{"compound": "acetylacetone (enol) adsorbed on Cu(100), with half a layer of Cl in fourfold hollows (c(2×2))", "system": "associative (non-dissociative) adsorption at 0.99 nm⁻²", "method": "r2SCAN+rVV10", "min. nonbonded d(C···Cl), C in adsorbate, Cl in surface [angstrom]": 3.37}